We ran AM05 on Fe$_{4}$Co$_{3}$Pd (P4/mmm) and found that its formation energy per atom is 0.0 eV atom⁻¹.

When SnSiO4 (I-4) is calculated with PBE, the formation energy per atom is -2.0 eV atom⁻¹.